orthorhombic KLaTi2O6 (space group Pmm2, no. 25), Ba(K), site fraction 1/4 / GGA-PBEsol / lattice parameter a: 3.912 Å / b lattice parameter: 7.805 Å / unit-cell parameter c: 3.904 Å / ⟨d_NN⟩ (dopant site, 12-fold coordination): 2.818 Å / change in average atomic volume: 1.089 %
orthorhombic Ge3SiO8 (space group Cmmm, no. 65), Sb(Ge) (site 1 of 2), site fraction 1/6 / GGA-PBE / lattice parameter a: 6.343 Å / b lattice parameter: 6.382 Å / unit-cell parameter c: 5.853 Å / ⟨d_NN⟩ (dopant site, 6-fold coordination): 2.032 Å / change in average atomic volume: 5.698 %